First-principles data

compound	symmetry	theory	remark	result	observed
cubic Pt(100) on a tetragonal SnO(001) substrate	-	r2SCAN+rVV10	-	shortest distance across 2.76 Å; interface dipole 1.55 eV	-
NbW9	Cmmm	r²SCAN	-	density 18.05 g/cm³; energy above competing phases 5 meV/atom; cohesive energy 7.84 eV/atom; states at Fermi level 0.37 per eV per atom	-
tetragonal LaCuOSe(102) covered by cubic CaS(100)	-	r2SCAN+rVV10 with HSE06 band edges	-	valence offset (film less substrate) -1.29 eV; conduction offset (film less substrate) -0.521 eV	-
orthorhombic RuP2(101) covered by cubic SrO(100)	-	r2SCAN+rVV10 with HSE06 band edges	-	valence offset (film less substrate) -2.95 eV; conduction offset (film less substrate) 0.784 eV	-
Fm-3m NaI(110) on R-3m Ba3V2O8(01-12)	-	r2SCAN+rVV10	-	work of separation 0.562 J/m²; shortest distance across 2.21 Å; interface dipole 0.680 eV	-
P-3m1 MgBr2(0001) on R3m ZrCl2(0001), fit 2	-	r2SCAN+rVV10 with HSE06 band edges	-	valence offset (film less substrate) -3.48 eV; conduction offset (film less substrate) 0.612 eV	-
Ga4NTi8	P4/mmm, no. 123	r²SCAN	-	shear modulus 71 GPa; Young's modulus 183 GPa	-
monoclinic ZrSe3(001) on a monoclinic HfSe3(001) substrate	-	r2SCAN+rVV10	-	work of separation 0.347 J/m²; shortest distance across 3.83 Å; interface dipole 0.0114 eV	-
β-Al0.5Ga1.5O3/β-AlGaO3 heterostructure grown on β-AlGaO3(001)	-	a dielectric-dependent hybrid + spin-orbit coupling	this method failed a lab check: barrier for holes	hole barrier from the first layer into the second 0.157 eV	-
orthorhombic Cr3C2(001) on a cubic C(110) substrate, coincidence cell 2	-	r2SCAN+rVV10	-	shortest distance across 1.87 Å	-
Ba3O2Te	I4/mmm, no. 139	r²SCAN	-	electronic permittivity by r2SCAN 4.66	-
cubic Mo(110) on a tetragonal LaOCl(001) substrate	-	r2SCAN+rVV10	this method failed a lab check: work of separation	work of separation 0.712 J/m²	-
β-Al0.75In0.25GaO3/β-Al0.75Ga1.25O3 heterostructure grown on β-Ga2O3(−201)	-	a dielectric-dependent hybrid + spin-orbit coupling	-	electron barrier from the first layer into the second 0.0446 eV; calculated first layer's gap 5.53 eV; calculated second layer's gap 5.73 eV	-
orthorhombic RuB2(001)/tetragonal SnO2(110) Schottky contact, coincidence cell 4	-	r2SCAN+rVV10 with HSE06 band edges	this method failed a lab check: a barrier's change between two metals on one substrate	electron barrier -0.185 eV; hole barrier 3.04 eV	-
Pd–CdSe(0001) interface	-	r²SCAN	-	interface energy 0.341 J/m²	-
cubic Cu(100)/orthorhombic AlGaN2(010) [wurtzite (10-10)] Schottky contact	-	r2SCAN+rVV10 with HSE06 band edges	this method failed a lab check: a barrier's change between two metals on one substrate	electron barrier 2.19 eV; hole barrier 2.20 eV	-
monolayer GeSe supported on TaC(100)	-	r2SCAN+rVV10 with HSE06 band edges	this method failed a lab check: a barrier's change between two contacts, against spectra	electron barrier 0.450 eV; hole barrier 1.42 eV	-
AlAs0.5Sb0.5/AlAs heterostructure grown on AlAs0.75Sb0.25(001)	-	HSE06 + spin-orbit coupling	-	electron barrier from the first layer into the second -0.189 eV; hole barrier from the first layer into the second 0.565 eV; calculated first layer's gap 1.42 eV; calculated second layer's gap 1.79 eV	-
Al2HgMg4Te8	I-4m2, no. 119	HSEsol	-	calculated least direct gap 1.76 eV; calculated band gap with spin-orbit coupling 1.52 eV; density 4.70 g/cm³; energy above competing phases 33 meV/atom	-
cubic TiC(100) on a cubic BaSnO3(100) substrate	-	r2SCAN+rVV10	this method failed a lab check: work of separation	work of separation 2.55 J/m²	-
cubic GaN(110) covered by cubic C(110)	-	r2SCAN+rVV10 with HSE06 band edges	-	valence offset (film less substrate) 0.681 eV; conduction offset (film less substrate) 2.98 eV	C on GaN: Schottky barrier for holes = 1.68 eV (film, 6.9e+17 carriers per cm³, p-type; CVD monolayer graphene contact annealed at 550 C; thermionic field emission fit, contact resistance vs temperature), Schottky barrier for electrons = 0.73 eV (transferred CVD graphene contact, zero bias, thermionic emission J-V-T)
orthorhombic KNbO3(010) covered by cubic BaSnO3(110), coincidence cell 2	-	r2SCAN+rVV10 with HSE06 band edges	-	valence offset (film less substrate) -0.0226 eV; conduction offset (film less substrate) -0.729 eV	-
hexagonal Hf(10-10)/cubic C(111) Schottky contact, coincidence cell 2	-	r2SCAN+rVV10 with HSE06 band edges	this method failed a lab check: a barrier's change between two metals on one substrate	electron barrier 4.19 eV; hole barrier 1.12 eV	-
Cd2HgS4Zn	Pmn21, no. 31	r²SCAN	-	volume 23.9 Å³/atom	-